Simulation summary

Compound & Symmetry & Theory & Result \\
\hline
BaCuAl2 & R3m & r2SCAN & states at the Fermi level 0.55 per eV per atom \\
NbMnNiIr & Pmmm & r2SCAN & net moment 0.7 μB/atom \\